Computed values

C₄₀H₂₄N₆O₈Zn₂ [#2]
functional: r2SCAN+rVV10
hole mass (at 21° from the normal to the bc plane): 2.1 m_e
hole mass (at 20° from b): 4.0 m_e

ordered K₁.₅Li₀.₅Se [#72]
functional: r2SCAN+rVV10
nearest neighbours (Li–Se): 2.70 Å
nearest neighbours (K–Se): 3.18 Å

Li7Fe5O12 [C2]
functional: r2SCAN+U
electron density of states mass: 7.3 m_e
effective density of conduction states at 300 K: 4.9e+20 per cm³
distance to the next conduction band of its spin: 0.16 eV
hole mass: 6.8 m_e
hole density of states mass: 8.2 m_e
effective density of valence states at 300 K: 5.9e+20 per cm³

Cs₃YTa₂O₈ [#164]
functional: r2SCAN
mean Bader basin volume (Cs): 34.9 Å³
mean Bader basin volume (Y): 12.7 Å³
mean Bader basin volume (Ta): 11.6 Å³
mean Bader basin volume (O): 18.6 Å³

La₃Ir₂ [#164]
functional: r2SCAN
wavelength (dip in reflectance): 730 nm
reflectance (dip in reflectance): 31 %

Rh₃Ir₂Pt₃ [#71]
functional: r2SCAN
absorption of a small sphere in water (400 to 700 nm): 7.5 μm²/μm³
absorption of a small sphere in water (700 to 1350 nm): 1.5 μm²/μm³

MgZr₆Bi [#38]
functional: r2SCAN
volume: 23.1 Å³/atom

SrNi₃Cu₉ [#12]
functional: r2SCAN
unscreened plasma energy of free electrons: 4.20 eV
least unscreened plasma energy over polarisations: 3.96 eV
lowest plasmon: 8.62 eV
plasmonic quality −ε1/ε2 at 633 nm: 0.39
sunlight absorbed by an opaque piece: 35 %
daylight through a 10 nm film: 27 %

C₁₀H₉F₃N₂O [#4]
functional: r2SCAN+rVV10
energy above hull: 319 meV/atom
cohesive energy: 4.90 eV/atom
density: 1.65 g/cm³

Cs₄CuAgAs₂ [#12]
functional: r2SCAN+rVV10
gap slope with pressure: -72.2 meV/GPa
theoretical gap slope with log volume: 1.46 eV
theoretical least direct gap slope with log volume: 1.10 eV
hydrostatic bulk modulus: 20.3 GPa

C₂₄H₂₈N₂ [#2]
functional: r2SCAN+rVV10
hole mass (at 18° from [011]): 1.6 m_e
hole mass (at 16° from b): 4.3 m_e
hole mass (at 8° from the normal to the bc plane): 30 m_e

LaMnPdSi2 [I-4m2]
functional: r2SCAN
states at the Fermi level: 0.30 per eV per atom